Relaxed structures from a DFT study of P on Si's site at the C core of the Lomer edge dislocation in SiC (F-43m)

They can include metastable forms and reference structures, such as a clean host or a free molecule. Learned potentials proposed many of the starting structures, and made any amorphous part.

The defect in the dipole's cell (C280PSi279, net moment 1 μB), relaxed in r2SCAN:
560
Lattice="15.3561 -15.482 -1.5404 15.3562 15.482 1.5401 0 0 12.3218" pbc="T T T"
Si 15.307 -13.822 0
C 13.893 -12.656 0.001
C 16.959 -12.727 0.001
Si 15.747 -9.398 0
Si 18.828 -9.444 0.001
Si 12.735 -9.319 0
Si 9.728 -9.201 0
C 20.431 -8.355 0
C 14.273 -8.268 0
C 17.311 -8.307 0.001
C 8.187 -8.195 0
C 11.269 -8.208 0
Si 6.649 -5.159 0
Si 9.727 -5.158 0
Si 12.737 -5.069 0
Si 15.734 -4.989 0.001
Si 18.822 -4.951 0.001
Si 21.965 -4.886 0.001
Si 25.118 -4.885 0
C 8.188 -4.176 0
C 5.178 -4.058 0
C 11.198 -4.058 0
C 14.166 -3.907 0
C 17.217 -3.861 0.001
C 20.341 -3.792 0.001
C 26.746 -3.789 0
C 23.544 -3.693 0
Si 7.039 -1.038 0
Si 9.339 -1.037 0
Si 4.178 -0.676 0.001
Si 12.203 -0.676 0
Si 1.127 -0.583 0
Si 15.254 -0.583 0
Si 18.358 -0.519 0
Si 28.74 -0.522 -0.002
Si 21.555 -0.376 0.002
Si 25.561 -0.369 0.009
C 15.065 -14.906 1.541
Si 14.073 -11.568 1.542
Si 17.122 -11.633 1.541
C 18.757 -10.563 1.541
C 15.659 -10.493 1.54
C 12.668 -10.386 1.533
Si 8.187 -7.179 1.541
Si 11.273 -7.183 1.541
Si 14.287 -7.195 1.54
Si 17.326 -7.193 1.541
Si 20.435 -7.204 1.541
Si 23.543 -7.208 1.54
C 6.64 -6.176 1.54
C 9.734 -6.176 1.54
C 12.778 -6.119 1.54
C 15.787 -6.084 1.54
C 18.867 -6.077 1.541
C 21.988 -6.038 1.541
Si 8.188 -3.172 1.541
Si 5.251 -3.015 1.541
Si 11.127 -3.014 1.54
Si 14.044 -2.82 1.54
Si 17.098 -2.758 1.541
Si 20.254 -2.669 1.541
Si 26.837 -2.671 1.54
Si 23.539 -2.541 1.541
C 6.772 -2.048 1.54
C 9.604 -2.047 1.54
C 3.929 -1.758 1.541
C 12.449 -1.758 1.54
C 15.47 -1.671 1.54
C 18.566 -1.613 1.541
C 28.53 -1.611 1.54
C 21.779 -1.482 1.541
C 25.322 -1.475 1.54
Si 6.234 1.436 1.54
Si 10.145 1.435 1.54
Si 3.045 1.598 1.541
Si 13.33 1.598 1.54
Si 16.417 1.661 1.54
Si 27.65 1.735 1.54
Si 19.433 1.756 1.54
Si 22.23 2.07 1.541
P 24.804 2.108 1.54
C 8.185 2.409 1.54
C 4.775 2.654 1.541
C 11.598 2.655 1.539
C 14.766 2.758 1.539
C 17.819 2.829 1.54
C 20.705 3.05 1.541
C 26.329 3.001 1.541
C 23.564 3.292 1.541
Si 6.622 5.943 1.54
Si 9.752 5.943 1.54
Si 12.901 6.038 1.539
Si 15.98 6.084 1.54
Si 18.99 6.162 1.54
Si 22 6.279 1.541
C 8.187 7.109 1.54
C 11.298 7.129 1.54
C 14.416 7.178 1.54
C 17.454 7.217 1.54
C 20.46 7.273 1.54
Si 18.995 10.411 1.54
Si 12.909 10.531 1.54
Si 15.998 10.492 1.54
C 14.515 11.622 1.54
C 17.566 11.576 1.54
C 24.377 1.101 3.036
Si 15.318 -13.821 3.082
C 13.916 -12.654 3.082
C 16.968 -12.726 3.081
Si 15.748 -9.398 3.081
Si 18.829 -9.444 3.081
Si 12.736 -9.321 3.08
Si 9.728 -9.204 3.084
C 20.431 -8.355 3.081
C 14.274 -8.269 3.078
C 17.312 -8.307 3.08
C 8.187 -8.197 3.079
C 11.269 -8.21 3.079
Si 6.649 -5.16 3.081
Si 9.727 -5.159 3.081
Si 12.737 -5.069 3.081
Si 15.734 -4.989 3.081
Si 18.822 -4.951 3.081
Si 21.965 -4.886 3.081
Si 25.119 -4.885 3.08
C 8.188 -4.177 3.081
C 5.178 -4.059 3.081
C 11.198 -4.058 3.08
C 14.166 -3.907 3.08
C 17.217 -3.861 3.081
C 20.341 -3.792 3.081
C 26.746 -3.789 3.08
C 23.544 -3.692 3.081
Si 7.039 -1.038 3.081
Si 9.339 -1.037 3.081
Si 4.178 -0.676 3.081
Si 12.203 -0.676 3.08
Si 1.127 -0.583 3.081
Si 15.254 -0.583 3.081
Si 18.359 -0.519 3.081
Si 28.74 -0.522 3.082
Si 21.555 -0.375 3.079
Si 25.561 -0.369 3.072
C 5.896 0.377 3.081
C 10.482 0.377 3.08
C 2.797 0.515 3.081
C 13.581 0.515 3.08
C 16.67 0.576 3.08
C 19.77 0.673 3.08
C 27.329 0.671 3.082
C 22.738 1.074 3.072
Si 8.187 3.578 3.08
Si 4.907 3.761 3.081
Si 11.468 3.762 3.08
Si 14.607 3.85 3.08
Si 17.654 3.916 3.081
Si 20.602 4.098 3.084
Si 26.47 4.1 3.097
Si 23.542 4.293 3.098
C 6.594 4.782 3.081
C 9.778 4.781 3.08
C 12.971 4.921 3.08
C 16.067 4.993 3.08
C 19.053 5.107 3.08
C 22.015 5.261 3.074
C 25.071 5.265 3.078
Si 11.294 8.278 3.08
Si 14.404 8.289 3.08
Si 17.442 8.286 3.08
Si 20.457 8.297 3.081
C 9.742 9.446 3.08
C 12.862 9.408 3.08
C 15.942 9.4 3.08
C 18.953 9.364 3.08
Si 14.638 12.722 3.08
Si 17.691 12.661 3.081
C 16.267 13.812 3.081
C 15.067 -14.906 4.621
Si 14.078 -11.564 4.623
Si 17.126 -11.632 4.622
C 18.759 -10.562 4.621
C 15.664 -10.491 4.621
C 12.678 -10.376 4.621
Si 8.187 -7.182 4.621
Si 11.273 -7.185 4.621
Si 14.288 -7.196 4.62
Si 17.326 -7.193 4.621
Si 20.435 -7.204 4.621
Si 23.543 -7.208 4.621
C 6.64 -6.177 4.62
C 9.734 -6.178 4.62
C 12.778 -6.119 4.62
C 15.788 -6.085 4.62
C 18.867 -6.077 4.621
C 21.988 -6.037 4.621
Si 8.188 -3.173 4.621
Si 5.251 -3.015 4.621
Si 11.127 -3.014 4.621
Si 14.044 -2.82 4.621
Si 17.097 -2.758 4.621
Si 20.253 -2.667 4.621
Si 26.832 -2.664 4.618
Si 23.536 -2.537 4.62
C 6.772 -2.048 4.621
C 9.604 -2.048 4.621
C 3.929 -1.758 4.621
C 12.448 -1.759 4.621
C 15.469 -1.671 4.621
C 18.564 -1.613 4.621
C 28.528 -1.611 4.621
C 21.775 -1.479 4.62
C 25.311 -1.464 4.614
Si 6.237 1.436 4.621
Si 10.145 1.435 4.62
Si 3.05 1.598 4.622
Si 13.329 1.598 4.62
Si 16.416 1.661 4.621
Si 19.434 1.756 4.622
Si 27.657 1.756 4.626
Si 22.251 2.084 4.626
Si 24.838 2.098 4.632
C 8.186 2.408 4.62
C 4.779 2.654 4.621
C 11.597 2.656 4.62
C 14.764 2.758 4.62
C 17.816 2.829 4.62
C 20.702 3.046 4.621
C 26.391 3.046 4.624
C 23.543 3.32 4.624
Si 6.622 5.943 4.621
Si 9.752 5.943 4.62
Si 12.901 6.038 4.62
Si 15.98 6.084 4.62
Si 18.99 6.162 4.621
Si 22.001 6.274 4.621
C 8.187 7.109 4.621
C 11.298 7.129 4.62
C 14.416 7.178 4.62
C 17.454 7.217 4.62
C 20.461 7.271 4.619
Si 18.995 10.411 4.621
Si 12.909 10.531 4.621
Si 15.998 10.492 4.621
C 14.516 11.622 4.621
C 17.566 11.576 4.621
Si 15.318 -13.82 6.161
C 13.917 -12.653 6.161
C 16.969 -12.726 6.161
Si 15.751 -9.397 6.161
Si 18.83 -9.443 6.162
Si 12.741 -9.317 6.161
Si 9.729 -9.204 6.161
C 20.432 -8.354 6.161
C 14.277 -8.266 6.161
C 17.314 -8.306 6.162
C 8.187 -8.197 6.161
C 11.271 -8.209 6.161
Si 6.649 -5.161 6.161
Si 9.727 -5.16 6.161
Si 12.737 -5.07 6.161
Si 15.734 -4.99 6.161
Si 18.822 -4.951 6.161
Si 21.965 -4.884 6.161
Si 25.117 -4.883 6.16
C 8.188 -4.178 6.161
C 5.178 -4.059 6.161
C 11.197 -4.059 6.161
C 14.166 -3.907 6.161
C 17.217 -3.862 6.161
C 20.34 -3.791 6.161
C 26.744 -3.785 6.159
C 23.543 -3.69 6.16
Si 7.039 -1.038 6.161
Si 9.339 -1.037 6.161
Si 4.179 -0.676 6.161
Si 12.202 -0.676 6.161
Si 1.127 -0.583 6.162
Si 15.252 -0.583 6.161
Si 18.354 -0.519 6.162
Si 28.736 -0.518 6.162
Si 21.544 -0.371 6.162
Si 25.539 -0.368 6.162
C 5.897 0.377 6.161
C 10.481 0.377 6.16
C 2.799 0.515 6.162
C 13.579 0.515 6.16
C 16.666 0.576 6.161
C 19.761 0.673 6.161
C 27.328 0.674 6.162
C 22.722 1.066 6.16
C 24.358 1.064 6.151
Si 8.188 3.578 6.161
Si 4.909 3.761 6.162
Si 11.468 3.762 6.16
Si 14.606 3.85 6.16
Si 17.653 3.916 6.161
Si 20.604 4.098 6.163
Si 26.482 4.103 6.167
Si 23.541 4.29 6.167
C 6.595 4.782 6.161
C 9.778 4.782 6.16
C 12.971 4.922 6.16
C 16.066 4.993 6.16
C 19.052 5.107 6.161
C 22.012 5.267 6.161
C 25.074 5.267 6.161
Si 11.294 8.278 6.161
Si 14.404 8.289 6.161
Si 17.442 8.286 6.161
Si 20.458 8.295 6.16
C 9.742 9.446 6.161
C 12.862 9.408 6.161
C 15.942 9.4 6.161
C 18.953 9.363 6.16
Si 14.636 12.722 6.161
Si 17.691 12.661 6.161
C 16.266 13.812 6.161
C 15.067 -14.906 7.701
Si 14.078 -11.564 7.7
Si 17.126 -11.632 7.701
C 18.759 -10.562 7.702
C 15.664 -10.491 7.702
C 12.678 -10.376 7.702
Si 8.187 -7.182 7.701
Si 11.273 -7.185 7.702
Si 14.288 -7.196 7.703
Si 17.326 -7.193 7.702
Si 20.435 -7.203 7.702
Si 23.543 -7.207 7.701
C 6.64 -6.177 7.702
C 9.734 -6.178 7.702
C 12.778 -6.119 7.702
C 15.788 -6.085 7.703
C 18.868 -6.076 7.702
C 21.988 -6.036 7.702
Si 8.188 -3.173 7.701
Si 5.251 -3.015 7.701
Si 11.127 -3.014 7.701
Si 14.043 -2.82 7.701
Si 17.097 -2.758 7.702
Si 20.253 -2.667 7.702
Si 26.831 -2.665 7.701
Si 23.538 -2.537 7.702
C 6.771 -2.049 7.701
C 9.604 -2.048 7.701
C 3.929 -1.758 7.701
C 12.448 -1.759 7.701
C 15.468 -1.671 7.701
C 18.562 -1.613 7.701
C 28.528 -1.61 7.701
C 21.772 -1.48 7.702
C 25.314 -1.476 7.701
Si 6.237 1.436 7.701
Si 10.144 1.435 7.701
Si 3.05 1.598 7.702
Si 13.328 1.598 7.7
Si 16.414 1.661 7.701
Si 19.432 1.757 7.701
Si 27.654 1.758 7.701
Si 22.249 2.083 7.702
Si 24.833 2.085 7.701
C 8.186 2.408 7.701
C 4.779 2.654 7.702
C 11.597 2.656 7.7
C 14.763 2.758 7.7
C 17.814 2.83 7.701
C 20.7 3.046 7.702
C 26.387 3.045 7.701
C 23.543 3.318 7.702
Si 6.623 5.944 7.702
Si 9.752 5.943 7.701
Si 12.9 6.038 7.701
Si 15.98 6.084 7.701
Si 18.99 6.162 7.701
Si 21.999 6.276 7.702
C 8.187 7.11 7.701
C 11.298 7.129 7.701
C 14.415 7.179 7.701
C 17.453 7.217 7.701
C 20.459 7.273 7.701
Si 18.996 10.41 7.701
Si 12.907 10.534 7.7
Si 15.998 10.492 7.701
C 14.515 11.623 7.701
C 17.566 11.575 7.701
Si 15.318 -13.821 9.24
C 13.916 -12.654 9.241
C 16.968 -12.726 9.242
Si 15.748 -9.398 9.242
Si 18.829 -9.444 9.242
Si 12.736 -9.321 9.242
Si 9.728 -9.204 9.239
C 20.431 -8.355 9.242
C 14.273 -8.269 9.244
C 17.312 -8.307 9.242
C 8.186 -8.197 9.243
C 11.269 -8.21 9.243
Si 6.649 -5.16 9.242
Si 9.727 -5.159 9.241
Si 12.737 -5.069 9.242
Si 15.734 -4.989 9.242
Si 18.822 -4.951 9.242
Si 21.965 -4.884 9.242
Si 25.117 -4.883 9.242
C 8.188 -4.177 9.242
C 5.177 -4.058 9.242
C 11.198 -4.058 9.241
C 14.166 -3.907 9.242
C 17.217 -3.861 9.242
C 20.34 -3.791 9.242
C 26.744 -3.785 9.243
C 23.543 -3.691 9.243
Si 7.039 -1.038 9.241
Si 9.339 -1.037 9.241
Si 4.179 -0.676 9.242
Si 12.202 -0.676 9.241
Si 1.127 -0.583 9.241
Si 15.252 -0.583 9.241
Si 18.354 -0.519 9.241
Si 28.736 -0.518 9.24
Si 21.544 -0.371 9.241
Si 25.539 -0.368 9.241
C 5.897 0.377 9.242
C 10.481 0.377 9.241
C 2.799 0.515 9.242
C 13.579 0.515 9.24
C 16.666 0.576 9.241
C 19.761 0.673 9.241
C 27.328 0.674 9.242
C 22.722 1.066 9.243
Si 8.188 3.578 9.241
Si 4.909 3.761 9.242
Si 11.468 3.762 9.241
Si 14.606 3.85 9.241
Si 17.653 3.916 9.241
Si 20.604 4.098 9.24
Si 26.482 4.103 9.236
Si 23.541 4.29 9.236
C 6.595 4.782 9.242
C 9.778 4.782 9.241
C 12.97 4.922 9.24
C 16.066 4.993 9.241
C 19.052 5.107 9.242
C 22.012 5.267 9.242
C 25.074 5.267 9.242
Si 11.294 8.279 9.241
Si 14.403 8.29 9.241
Si 17.442 8.286 9.241
Si 20.457 8.295 9.242
C 9.741 9.448 9.241
C 12.861 9.41 9.241
C 15.942 9.4 9.241
C 18.953 9.363 9.242
Si 14.636 12.723 9.241
Si 17.691 12.661 9.241
C 16.266 13.812 9.241
C 24.358 1.064 9.251
C 15.065 -14.906 10.782
Si 14.073 -11.568 10.78
Si 17.122 -11.633 10.782
C 18.757 -10.563 10.782
C 15.659 -10.493 10.783
C 12.668 -10.386 10.789
Si 8.187 -7.179 10.782
Si 11.273 -7.183 10.782
Si 14.287 -7.195 10.783
Si 17.326 -7.193 10.782
Si 20.435 -7.204 10.782
Si 23.542 -7.208 10.782
C 6.64 -6.176 10.782
C 9.734 -6.176 10.782
C 12.778 -6.119 10.782
C 15.787 -6.084 10.782
C 18.867 -6.077 10.782
C 21.988 -6.037 10.782
Si 8.188 -3.172 10.782
Si 5.25 -3.015 10.782
Si 11.127 -3.014 10.782
Si 14.044 -2.82 10.782
Si 17.097 -2.758 10.782
Si 20.253 -2.667 10.783
Si 26.832 -2.664 10.784
Si 23.536 -2.537 10.784
C 6.771 -2.048 10.782
C 9.604 -2.047 10.782
C 3.929 -1.758 10.782
C 12.448 -1.758 10.781
C 15.469 -1.671 10.782
C 18.564 -1.613 10.782
C 28.528 -1.611 10.781
C 21.775 -1.479 10.783
C 25.311 -1.464 10.789
Si 6.237 1.436 10.782
Si 10.145 1.435 10.781
Si 3.05 1.598 10.782
Si 13.329 1.598 10.781
Si 16.416 1.661 10.781
Si 19.434 1.756 10.78
Si 27.657 1.756 10.777
Si 22.251 2.084 10.777
Si 24.838 2.098 10.771
C 8.186 2.408 10.781
C 4.779 2.654 10.782
C 11.597 2.655 10.781
C 14.764 2.758 10.781
C 17.816 2.829 10.781
C 20.702 3.046 10.783
C 26.391 3.046 10.779
C 23.543 3.32 10.779
Si 6.622 5.944 10.782
Si 9.752 5.943 10.781
Si 12.901 6.038 10.781
Si 15.98 6.084 10.781
Si 18.99 6.162 10.781
Si 22.001 6.274 10.782
C 8.187 7.11 10.782
C 11.298 7.129 10.781
C 14.416 7.179 10.781
C 17.453 7.217 10.782
C 20.461 7.271 10.784
Si 18.995 10.411 10.782
Si 12.907 10.533 10.782
Si 15.998 10.493 10.782
C 14.515 11.623 10.782
C 17.566 11.576 10.782
C 5.896 0.377 12.322
C 10.482 0.377 12.321
C 2.797 0.515 12.322
C 13.581 0.515 12.321
C 16.67 0.576 12.321
C 19.77 0.673 12.322
C 27.329 0.67 12.321
C 22.738 1.074 12.331
Si 8.187 3.578 12.322
Si 4.907 3.761 12.322
Si 11.468 3.762 12.321
Si 14.607 3.85 12.321
Si 17.653 3.916 12.321
Si 20.602 4.098 12.319
Si 26.47 4.099 12.307
Si 23.542 4.293 12.305
C 6.594 4.782 12.322
C 9.778 4.782 12.321
C 12.971 4.921 12.321
C 16.067 4.993 12.321
C 19.053 5.107 12.322
C 22.014 5.261 12.329
C 25.071 5.265 12.325
Si 11.294 8.278 12.321
Si 14.404 8.289 12.321
Si 17.442 8.286 12.322
Si 20.457 8.297 12.322
C 9.742 9.446 12.322
C 12.862 9.408 12.321
C 15.942 9.4 12.322
C 18.953 9.364 12.322
Si 14.636 12.722 12.321
Si 17.691 12.661 12.322
C 16.266 13.813 12.322
C 24.377 1.101 12.367
